Simulation summary

* MgNiIrIn (space group F-43m): r2SCAN real part of the dielectric function at 633 nm -6.2, ε″(633 nm) 16
* Ni$_4$Ti$_2$HfSb$_4$ (space group I$\bar{4}$2m): r2SCAN Pugh's ratio B/G 1.80, longitudinal sound velocity v$_L$ 5.20 km s⁻¹, transverse sound velocity 2.94 km s⁻¹, average sound velocity 3.27 km s⁻¹, Debye temperature T$_D$ 366 K, lower limit of lattice thermal conductivity 0.87 W/m·K
* calcium hexafluorophosphate (space group P$\bar{4}$m2): r²SCAN+rVV10 EFG V$_{zz}$ (Ca) -0.43 ×10²¹ V/m², EFG asymmetry parameter η at the Ca site 0.00, absolute value of the nuclear quadrupole coupling constant of calcium 0.425 MHz, max. NQR freq. (Ca) 0.091 MHz, EFG V$_{zz}$ (P) 0.42 ×10²¹ V/m², EFG asymmetry parameter η at the P site 0.57
* Zn$_3$CuCa$_2$Ge$_4$ (space group P$\bar{4}$m2): r2SCAN ε$_2$^inter(0.5 eV) 67, ε$_2$^inter(0.75 eV) 28, ε$_2$^inter(1 eV) 19, ε$_2$^inter(1.25 eV) 14, ε$_2$^inter(1.5 eV) 10, ε$_2$^inter(2 eV) 18
* PuAuTlSe$_3$ (space group Cmcm): r²SCAN+rVV10 saturation magnetization 0.30 T
* GaNi$_9$Ti$_2$ (space group P4/mmm): r2SCAN mean atomic volume 11 Å³ per atom
* MoTaTi (space group P3m1): r2SCAN d$_{NN}$(Ta–Mo) 2.72 Å, d$_{NN}$(Ti–Mo) 2.73 Å
* MnMg$_2$CaH$_8$ (space group P$\bar{3}$m1): r²SCAN shifted to the HSE06 gap long-wavelength limit of the optical refractive index n$_∞$ 2.04, electronic contribution to the dielectric constant 4.15, refractive index at 589 nm 2.14, long-wavelength birefringence 0.077, Δn at 589 nm 0.145, photon energy at which the direct absorption coefficient reaches 1 μm⁻¹ 2.79 eV
* Cs3PtH5 (space group P4/mbm): r2SCAN Pugh's ratio B/G 2.74, longitudinal sound velocity v$_L$ 2.11 km s⁻¹, transverse sound velocity 1.04 km s⁻¹, average sound velocity 1.17 km s⁻¹, Debye temperature T$_D$ 123 K, lower limit of lattice thermal conductivity 0.29 W/m·K
* CuRhNi$_6$ (space group Fmmm): r2SCAN mean atomic volume 11 Å³ per atom
* CoNi2P (space group Pnma): r2SCAN Co 3d orbital occupancy per atom 7.8, normalized first moment of the occupied Co 3d projected density of states about E$_F$ -2.41 eV, Ni 3d orbital occupancy per atom 8.9, normalized first moment of the occupied Ni 3d projected density of states about E$_F$ -2.42 eV, P 3p orbital occupancy per atom 3.9, normalized first moment of the occupied P 3p projected density of states about E$_F$ -6.19 eV
* YMgSn2 (space group P4/mmm): r2SCAN worst-axis resistivity scaling figure of merit ρ$_0$ × λ 14.1 ×10⁻¹⁶ Ω m²
* La2CoSnO6 (space group P21/c): r²SCAN+U mean atomic volume 13 Å³ per atom
* RbCsSe$_3$ (space group Cmc2$_1$): r²SCAN+rVV10 Se–Se nearest-neighbor distance 2.38 Å, d$_{NN}$(Rb–Se) 3.42 Å, d$_{NN}$(Cs–Se) 3.58 Å
* AlZrMgSc (space group F$\bar{4}$3m): r2SCAN reflectivity at 450 nm 54 %, reflectivity at 550 nm 55 %, reflectivity at 633 nm 58 %, reflectivity at 650 nm 60 %
* Ti3Ni2Ga4 (space group C2/m): r2SCAN elastic shear modulus 80.4 GPa, E 202 GPa, ν 0.26, ρ 6.96 g/cm³, bulk modulus 137 GPa, elastic anisotropy index Aᵁ 0.08
* PtGdSbO$_6$ (space group P312): r²SCAN shifted to the HSE06 gap long-wavelength limit of the optical refractive index n$_∞$ 2.09, electronic contribution to the dielectric constant 4.38, refractive index at 589 nm 2.14, long-wavelength birefringence 0.116, Δn at 589 nm 0.128, Abbe's number 30
* Ga$_4$Ti$_2$Sc (space group I4/mmm): r2SCAN DOS(E$_F$) 0.49 per eV per atom
* KCu$_4$P$_3$O$_{12}$ (space group P$\bar{1}$): r2SCAN m$_h$ at 21° to the (001) plane normal 16 m0, hole effective mass at 22 degrees from the crystallographic a direction 25 m0, hole effective mass along a direction 15° from [1$\bar{1}$1] 37 m0
* Bi5Al3Cl12 (space group R-3c): r²SCAN shifted to the HSE06 gap with spin–orbit coupling long-wavelength limit of the optical refractive index n$_∞$ 2.22, electronic contribution to the dielectric constant 4.92, refractive index at 589 nm 2.50, long-wavelength birefringence 0.178, Δn at 589 nm 0.284, photon energy at which the direct absorption coefficient reaches 1 μm⁻¹ 2.02 eV
* Ga$_4$AgS$_7$ (space group Pmn2$_1$): r²SCAN+rVV10 ΔH$_f$ -0.6 eV per atom
* ULa$_2$Tl$_3$Te$_6$ (space group C2/m): r²SCAN+rVV10 mean atomic volume 37 Å³ per atom
* Pd$_3$SrSi (space group P4/nmm): r2SCAN small-sphere absorption in water over the 400–700 nm range 21 μm²/μm³, small-sphere absorption in water over the 700–1350 nm range 5.5 μm²/μm³
* V$_2$PaCsO$_8$ (space group P$\bar{3}$m1): r²SCAN shifted to the HSE06 gap ordinary refractive index at 589 nm 1.87, c-axis refractive index at 589 nm 1.93
* Mg$_2$Rb$_2$TeO$_6$ (space group C2/m): r2SCAN energy above the hull (EAH) 0.0 meV/atom, cohesion energy 4.26 eV per atom, ρ 4.53 g/cm³, ΔH$_f$ (incl. SOC) -2.048 eV per atom
* LaP$_6$N$_{12}$H$_4$ (space group Aem2): r2SCAN conduction-band effective mass along b 2.0 m0, a-axis electron effective mass 3.8 m0, electron effective mass along [001] 5.4 m0
* EuBF$_4$Cl (space group Pmn2$_1$): r2SCAN absolute value of the nuclear quadrupole coupling constant of boron 0.232 MHz, max. NQR freq. (B) 0.126 MHz, EFG V$_{zz}$ (Cl) 0.88 ×10²¹ V/m², EFG asymmetry parameter η at the Cl site 0.44, absolute value of the nuclear quadrupole coupling constant of chlorine 1.74 MHz, max. NQR freq. (Cl) 0.895 MHz
* TiFePtGa (space group F-43m): r2SCAN total DOS at the Fermi energy calculated with SOC 0.34 per eV per atom
* NaHfTe2 (space group P-3m1): r²SCAN+rVV10 mean atomic volume 27 Å³ per atom
* Al$_2$Pd$_4$ZrY (space group P$\bar{6}$m2): r2SCAN worst-axis resistivity scaling figure of merit ρ$_0$ × λ 19.3 ×10⁻¹⁶ Ω m²
* FeO (space group C2/c): r²SCAN+U elastic modulus c$_{11}$ 247 GPa, elastic modulus c$_{12}$ 118 GPa, elastic modulus c$_{13}$ 127 GPa, elastic modulus c$_{22}$ 305 GPa, elastic modulus c$_{23}$ 111 GPa, elastic modulus c$_{33}$ 227 GPa
* NpCs$_2$Br$_2$Cl$_4$ (space group I4/mmm): r²SCAN+U absolute local spin moment on Np including SOC 2.74 μB